Simulation summary

We ran MACE-MPA-0 (machine-learned potential) on the (11-20) surface of ScInO3 (R3c) (10.7 Å film) and found that its surface formation energy is 1.26 J/m^2.
When the (100) surface plane of tetragonal ZrGeO$_{4}$ (I-4m2, no. 119) (5.7-Å-thick slab) is calculated with PBE, the IP is 6.34 eV.